At the HSE06 level, Mg on Hf's site next to W on Hf's site in monoclinic HfO2 (P21/c) (charge +1, spin 1/2, about C1 symmetry, nucleus: Mg with 7 O at 2.01 to 2.41 Å, part of the defect, 2.16 Å from the atom with the most spin) (remark: this charge is never the stable one; the isotropic part lacks core polarization) shows an isotropic hyperfine constant a(²⁵Mg) of 2.17 MHz and an anisotropic ²⁵Mg hyperfine coupling constant b (A∥ = a + 2b) of -0.26 MHz.
At the r2SCAN on HSE06 geometries level, a defect pair of a gallium-on-magnesium substitution and a lithium-on-magnesium substitution in rocksalt MgO (charge -1, spin 1/2, about C2v symmetry, nucleus: Mg with 6 O at 2.02 to 2.11 Å, 4.36 Å from the atom with the most spin, mean of 2 alike) (remark: this charge is never the stable one; the isotropic part lacks core polarization) shows an isotropic hyperfine constant a(²⁵Mg) of -7.80 MHz and an anisotropic ²⁵Mg hyperfine coupling constant b (A∥ = a + 2b) of -0.34 MHz.
At the DD-PBE0 on HSE06 geometries level, a defect pair of a magnesium-on-indium substitution and a magnesium-on-indium substitution in bixbyite In$_2$O$_3$ (charge -1, spin 1/2, on the In site with 6 O at a mean 2.18 Å and the In site with 6 O at a mean 2.19 Å, about C1 symmetry, nucleus: Mg with 6 O at 2.12 to 2.26 Å, part of the defect, 2.26 Å from the atom with the most spin) (remark: this charge is never the stable one; the isotropic part lacks core polarization) shows an isotropic hyperfine constant a(²⁵Mg) of 1.71 MHz and an anisotropic ²⁵Mg hyperfine coupling constant b (A∥ = a + 2b) of -0.21 MHz.
At the HSE06 level, a defect pair of a substitutional boron dopant and a substitutional magnesium dopant in cubic diamond (C) (charge +1, spin 1, about C3v symmetry, nucleus: Mg with 1 B at 1.87 Å and 11 C at 1.92 to 2.57 Å, part of the defect, 1.92 Å from the atom with the most spin) (remark: the isotropic part lacks core polarization) shows an isotropic hyperfine constant a(²⁵Mg) of 20.2 MHz and an anisotropic ²⁵Mg hyperfine coupling constant b (A∥ = a + 2b) of 2.51 MHz.
According to HSE06, a defect pair of a magnesium-on-titanium substitution and hydrogen at an interstitial site in tetragonal SrTiO$_3$ (charge 0, spin 1/2, about C1 symmetry, nucleus: Mg with 6 O at 1.96 to 2.09 Å and 1 H at 2.00 Å, part of the defect, 2.05 Å from the atom with the most spin) (remark: this charge is never the stable one; some of the distortion may be the host's own; the isotropic part lacks core polarization) has an isotropic hyperfine constant a(²⁵Mg) of 2.09 MHz and an anisotropic ²⁵Mg hyperfine coupling constant b (A∥ = a + 2b) of -0.26 MHz.
At the PBEsol on HSE06 geometries level, a defect pair of a magnesium-on-aluminum substitution and a nitrogen-on-oxygen substitution in alpha-Al$_2$O$_3$ (No. 167) (charge -1, spin 1/2, about C1 symmetry, nucleus: Mg with 5 O at 1.93 to 2.12 Å and 1 N at 2.18 Å, part of the defect, 2.18 Å from the atom with the most spin) (remark: the isotropic part lacks core polarization) shows an isotropic hyperfine constant a(²⁵Mg) of -3.25 MHz and an anisotropic ²⁵Mg hyperfine coupling constant b (A∥ = a + 2b) of -1.19 MHz.
At the PBEsol on HSE06 geometries level, a defect pair of a magnesium-on-zirconium substitution and a titanium-on-zirconium substitution in baddeleyite (ZrO$_2$) (charge -1, spin 1/2, about C1 symmetry, nucleus: Mg with 6 O at 2.10 to 2.27 Å, part of the defect, 2.17 Å from the atom with the most spin) (remark: this charge is never the stable one; the isotropic part lacks core polarization) shows an isotropic hyperfine constant a(²⁵Mg) of 2.18 MHz and an anisotropic ²⁵Mg hyperfine coupling constant b (A∥ = a + 2b) of -0.18 MHz.
According to HSE06, a defect pair of a carbon-on-boron substitution and a magnesium-on-boron substitution in h-BN (at the measured lattice, charge -1, spin 1/2, about C1 symmetry, nucleus: Mg with 4 N at 1.88 to 2.23 Å, part of the defect, 2.75 Å from the atom with the most spin) (remark: this charge is never the stable one; the isotropic part lacks core polarization) has an isotropic hyperfine constant a(²⁵Mg) of -6.30 MHz and an anisotropic ²⁵Mg hyperfine coupling constant b (A∥ = a + 2b) of -0.62 MHz.
At the PBEsol on HSE06 geometries level, Mg on Si's site next to Si on C's site in 4H-SiC (P63mc) (4H polytype, charge +3, spin 1/2, on the quasi-cubic site of C and the quasi-cubic site of Si, about Cs symmetry, nucleus: Mg with 3 C at 2.15 to 2.52 Å and 3 Si at 2.37 to 2.39 Å, part of the defect, 2.37 Å from the atom with the most spin) (remark: the isotropic part lacks core polarization) shows an isotropic hyperfine constant a(²⁵Mg) of -3.12 MHz and an anisotropic ²⁵Mg hyperfine coupling constant b (A∥ = a + 2b) of -3.86 MHz.
At the HSE06 level, Hf on Al's site next to Mg on Al's site in wurtzite AlN (P63mc) (charge -1, spin 1/2, about Cs symmetry, nucleus: Mg with 4 N at 2.01 to 2.07 Å, part of the defect, 3.11 Å from the atom with the most spin) (remark: the isotropic part lacks core polarization) shows an isotropic hyperfine constant a(²⁵Mg) of 0.01 MHz and an anisotropic ²⁵Mg hyperfine coupling constant b (A∥ = a + 2b) of -0.05 MHz.